Crystal, Space group, Theory, Remark, Result
Pt5Zn6, "Immm, No. 71", DFT (r2SCAN), -, CIE L* 82; CIELAB red-green coordinate a* 2; yellowness (b*) 6; CIELAB chroma C* 7
Mn4CoGaN2, P-6m2, DFT (r2SCAN), "metallic, and in good metals electrons carry most of the heat", B/G 1.39; longitudinal sound velocity 5.49 km s⁻¹; sound velocity v_T (shear mode) 3.33 km s⁻¹; average sound speed v_avg 3.68 km s⁻¹; Debye temperature θ_D 486 K; glass limit of κ_lat 1.3 W/m-K
TiTcIrSn, F-43m, DFT (r2SCAN), -, ΔE(VB1–VB2) 0.00 eV
YNi4Sn, "F-43m, No. 216", DFT (r2SCAN), -, reflectance at 450 nm 53 %; reflectance at 550 nm 54 %; reflectance at 633 nm 50 %; reflectance at 650 nm 50 %